When La6O8(O2) (space group C2/m) is calculated with r2SCAN, the energy above the convex hull of competing phases is 26 meV per atom.